Q: What does r²SCAN+rVV10 give for amorphous Al52Lu21Hf18Si9 oxide (remark: a learned potential made the glass)?
A: The mass density ρ_m is 5.79 g/cm3.

Task: estimate the HSE06 result for a germanium-for-aluminum substitution (Ge_Al) in a-Zr2Al2O7 (avg. over sites) (remark: this method failed its lab check; a learned potential made the glass).
Answer: ε(+/0) − E_v 4.62 eV, E_c − ε(+/0) 0.65 eV, ε(0/-) − E_v 3.19 eV, E_c − ε(0/-) 2.08 eV, ε(+/-) − E_v 3.91 eV and E_c − ε(+/-) 1.36 eV

Task: estimate the r²SCAN result for amorphous Fe75B25 (remark: a learned potential made the glass).
Answer: dens. 7.258 g/cm3, average coordination number Z 12.06, average bond length 2.441 Å and energy of formation -0.001 eV per atom

Task: estimate the r²SCAN+rVV10 result for a-Zn–Al–In–O (23.7 at.% Zn, 10.7 at.% Al, 10.3 at.% In and 55.3 at.% O) (remark: a learned potential made the glass).
Answer: harmonic c_V at 100 K 0.216 J g⁻¹ K⁻¹, harmonic c_V at 150 K 0.313 J g⁻¹ K⁻¹, harmonic c_V at 200 K 0.388 J g⁻¹ K⁻¹, harmonic c_V at 250 K 0.445 J g⁻¹ K⁻¹, harmonic c_V at 300 K 0.486 J g⁻¹ K⁻¹ and harmonic c_V at 400 K 0.540 J g⁻¹ K⁻¹

Task: estimate the HSE06 result for a-Si–Ta–O–N (17.5 at.% Si, 14.3 at.% Ta, 62.7 at.% O and 5.5 at.% N) (remark: a learned potential made the glass).
Answer: theoretical gap with tail states 4.104 eV

Task: estimate the r²SCAN+rVV10 result for a-GeSe (atomic ratio Ge:Se = 8:92) (remark: a learned potential made the glass).
Answer: harmonic c_V at 100 K 0.227 J g⁻¹ K⁻¹, harmonic c_V at 150 K 0.266 J g⁻¹ K⁻¹, harmonic c_V at 200 K 0.286 J g⁻¹ K⁻¹, harmonic c_V at 250 K 0.296 J g⁻¹ K⁻¹, harmonic c_V at 300 K 0.303 J g⁻¹ K⁻¹ and harmonic c_V at 400 K 0.309 J g⁻¹ K⁻¹

Q: What does HSE06 give for Ce on Al's site in amorphous Al2O3 (mean over sites) (remark: this method failed its lab check; a learned potential made the glass)?
A: The ε(+/0) − E_v is 2.46 eV and the E_c − ε(+/0) is 3.00 eV.

Task: estimate the r²SCAN+rVV10 result for amorphous As30Ge29Se41 (remark: a learned potential made the glass; its conductivities tend to be high).
Answer: Cahill-Watson-Pohl minimum thermal conductivity at T = 300 K 0.34 W/(m·K), high-temperature k_min from the Cahill model 0.35 W/(m·K), longitudinal acoustic velocity 2.68 km s⁻¹ and shear sound velocity 1.50 km s⁻¹